{"compound": "(102)-oriented Gd1 Li1 N4 Si2 surface", "space_group": "I-4", "method": "r²SCAN", "γ_surf [J m⁻²]": 1.93}
{"compound": "(01-12)-oriented Nb2 O15 Sr4 Ti3 surface", "space_group": "R-3m", "method": "r²SCAN", "remark": "may be polar", "γ_surf [J m⁻²]": 1.56}
{"compound": "(112)-oriented Al2 Ti1 W1 surface", "space_group": "I4/mmm", "method": "r²SCAN", "γ_surf [J m⁻²]": 1.81}
{"compound": "(011)-oriented Cu4 Ge4 Nd3 surface", "space_group": "Immm", "method": "r²SCAN", "γ_surf [J m⁻²]": 1.23}
{"compound": "CsLuAu2Sb2", "space_group": "P63/mmc", "system": "(0001) surface", "method": "r²SCAN", "γ_surf [J m⁻²]": 0.34}
{"compound": "(100)-oriented Sn1 Te2 surface", "space_group": "Pa-3", "method": "r²SCAN", "γ_surf [J m⁻²]": 0.08}
{"compound": "(122)-oriented Be4 Se3 Te1 surface", "space_group": "Pmm2", "method": "r2SCAN+rVV10", "γ_surf [J m⁻²]": 0.64}
{"compound": "(001)-oriented O19 Ti10 surface", "space_group": "P-1", "method": "r²SCAN", "γ_surf [J m⁻²]": 1.23}
{"compound": "(201)-oriented O7 Pb1 Sm2 Zr1 surface", "space_group": "P-4m2", "method": "r²SCAN", "remark": "may be polar", "γ_surf [J m⁻²]": 1.23}
{"compound": "(101)-oriented Ba1 Li2 Se4 Ti1 surface", "space_group": "I-42m", "method": "r2SCAN+rVV10", "γ_surf [J m⁻²]": 0.56}
{"compound": "(010)-oriented Cu2 Si1 Te3 surface", "space_group": "Cc", "method": "r2SCAN+rVV10", "γ_surf [J m⁻²]": 0.53}
{"compound": "(310)-oriented Ba3 Fe1 O8 Si2 surface", "space_group": "C2/m", "method": "r²SCAN", "γ_surf [J m⁻²]": 0.78}